| Formula | Symmetry | System | Method | Remark | Result |
|---|---|---|---|---|---|
| gas-phase DEA reaction RhH(CO)3 + e⁻ → Rh(CO)3 + H⁻ | - | - | r²SCAN-D4//ωB97X-D3(BJ) | not checked against measurements | thermodynamic threshold (T = 0 K) 2.28 eV |
| gas-phase dissociative electron attachment e⁻ + Hf(NMe2)(OH)3 → Hf(OH)3⁻ + NMe2 | - | - | B2GP-PLYP-D3(BJ)//ωB97X-D3(BJ) | not checked against measurements | thermodynamic threshold (T = 0 K) 3.57 eV |
| O_i in a-In-Ga-Zn-O (In:Ga:Zn = 4:1:1) | - | charge 0, as a peroxide ion, with O bonded to In at 2.32 Å, In at 2.35 Å, Zn at 2.49 Å, and O bonded to In at 2.24 Å, In at 2.27 Å, In at 2.62 Å | DFT (r2SCAN) | a learned potential made the glass | bond length d(O-O) 1.495 Å; highest harmonic LVM wavenumber of the defect in a rigid host 836 1/cm; ⟨q_Bader⟩ of those O atoms -0.72 e |
| unsupported (101) nanosheet comprising 5 cationic layers of t-Hf0.5Zr0.5O2 (P42/nmc) | - | clean film at a biaxial strain of +3%, Hf planes alternating with Zr planes, indexed to a 3.6 × 3.6 × 5.2 Å bulk cell | r²SCAN+rVV10 | not checked against measurements; it may have no barrier to the lower form; only metastable; the k-mesh can miss a band edge | ionization energy at the positive polar face 6.87 eV; IE of the P⁻ face 6.98 eV; electron affinity (EA) on the face with positive polarisation charge 2.66 eV; E_vac − E_CBM at the negative polar face 2.77 eV; theoretical energy gap (counting any surface states) 4.2 eV |
| (100) face of silicon, 2×1 reconstructed and covered with one hydrogen per dimer atom, after gaining 1.7 HF units per square nanometer | - | recoil ejection of SiF2 from the surface, T = 0 K, supercell area 1.18 nm², one trajectory following a 5.86 eV outward normal recoil of the whole SiF2 species, with its Si atom 1.38 Å deeper than the topmost atom and 2 Si–Si bonds to the surface | r²SCAN molecular dynamics | - | largest displacement of any substrate atom when the SiF2 fragment breaks free of the surface 0.86 Å |
| gas-phase dissociation RhCp(C2H4)(CO)⁺ → RhCp(CO) + C2H4⁺ | - | - | ωB97M-V//ωB97X-D3(BJ) | not checked against measurements; a ground state's spin is unsure | dissociation energy (T = 0 K) 5.09 eV |
| fluorinated monoclinic HfO2(-111), with 18.3 F per nm² | - | one impact of a neutral 35 eV Ar atom, incident along the normal, aimed at a point 0.1 Å from the middle of the widest gap between the top atoms, on a line that passes 1.73 Å from F 1.0 Å above the top and 1.85 Å from F 0.3 Å above the top, slab at 0 K, depths below the host's highest atom, negative above it | r²SCAN molecular dynamics | one trajectory, not a mean | increase in potential energy at t = 1 fs -0.03 eV; increase in potential energy at t = 6 fs -0.01 eV; increase in potential energy at t = 11 fs 0.39 eV; increase in potential energy at t = 16.1 fs 2.29 eV; increase in potential energy at t = 21.5 fs 10.09 eV; increase in potential energy at t = 26.7 fs 25.30 eV |
| AlN | P63mc | N vacancy at the inversion domain boundary of the type IDB* on (10-10), charge +1 | PBEsol on r²SCAN geometries | not checked against measurements | segregation energy at the site closest to the fault plane (negative = bound) -0.199 eV |
| clean (001) surface of C54-type TiSi2 | - | reaction AcOH → OAc* + H* (by O-H scission, with further changes of bonds; AcOH = acetic acid), in-plane cell area 1.57 nm² | rev-vdW-DF2//r²SCAN+rVV10 | r2SCAN+rVV10 missed its lab check on barriers; includes a rearrangement of the surface; its electronic state is in doubt; other bonds change too; the slab has a lower form | energy barrier with respect to the adsorbed state 0.81 eV |
| anatase TiO2 with 1 Be for Ti and 2 Ta for Ti in 16 formula units | - | lowest arrangement found, stress-free, space group P1 | r²SCAN+rVV10 | not checked against measurements | largest deviation of O from its ideal lattice site 0.25 Å |
| neutral Ca atom interacting with a neutral Sr atom in vacuum | - | lowest of the calculated electronic states | scalar-relativistic r²SCAN | - | E(next) − E(lowest) for the electron configurations found at R = 0.9 Å 0.05 eV; E(next) − E(lowest) for the electron configurations found at R = 1 Å 0.17 eV; E(next) − E(lowest) for the electron configurations found at R = 1.1 Å 0.05 eV; E(next) − E(lowest) for the electron configurations found at R = 1.2 Å 0.26 eV; E(next) − E(lowest) for the electron configurations found at R = 1.3 Å 0.08 eV; E(next) − E(lowest) for the electron configurations found at R = 1.4 Å 0.01 eV |
| C-type Y2O3 | - | Hf(Y), +1 charge state, on the yttrium site with 6 oxygen neighbors between 2.25 and 2.33 Å | DFT (r2SCAN) | such values missed their lab check | initial-state chemical shift of the O 1s binding energy with respect to the defect-free host, averaged over 4 atoms located 2.1 Å from the center of the defect 0.62 eV; initial-state chemical shift of the O 1s binding energy with respect to the defect-free host, averaged over 2 atoms located 2.2 Å from the center of the defect 0.53 eV; initial-state chemical shift of the O 1s binding energy with respect to the defect-free host, averaged over 2 atoms located 4.0 Å from the center of the defect 0.25 eV |
| LuPt2Si2 | I4/mmm | r2SCAN lattice parameters and atomic positions | PBEsol + Boltzmann transport with a constant mean free path | the same calculation in r2SCAN missed its lab check; a component's sign depends on the scattering that is assumed | 295 K ordinary Hall coeff. (low field, B along a, − for electrons, + for holes) 1.86 ×10⁻¹⁰ m³/C; low-field ordinary RH (295 K, H ∥ c) 0.497 ×10⁻¹⁰ m³/C; low-field ordinary Hall constant at 295 K, averaged over field directions (positive if hole-like) 1.41 ×10⁻¹⁰ m³/C |
| NaAuSn | Pnma | r²SCAN geometry, b < a < c setting | HSE06 + Boltzmann transport with a constant mean free path | the same calculation in r2SCAN missed its lab check | 295 K ordinary Hall coeff. (low field, B along a, − for electrons, + for holes) 1.26 ×10⁻¹⁰ m³/C; low-field ordinary Hall constant at 295 K for a field applied along the b direction (positive if hole-like) -4.67 ×10⁻¹⁰ m³/C; low-field ordinary RH (295 K, H ∥ c) -5.08 ×10⁻¹⁰ m³/C; low-field ordinary Hall constant at 295 K, averaged over field directions (positive if hole-like) -2.83 ×10⁻¹⁰ m³/C |
| gas-phase dissociative ionization e⁻ + AlMe(iBu) → AlMe⁺ + iBu + 2 e⁻ | - | - | ωB97M-V//ωB97X-D3(BJ) | not checked against measurements | thermodynamic threshold (T = 0 K) 9.32 eV |
| Y-substituted wurtzite Al0.67Sc0.33N (16.7% cation-site substitution) | - | (0001) film, εxx = εyy = -3%, single SQS cell (Al24Sc16Y8N48), single ferroelectric domain | r²SCAN+rVV10 | this method missed its lab check | piezoelectric strain coefficient d33,f of a clamped thin film, normal to the film plane 9.30 pm/V |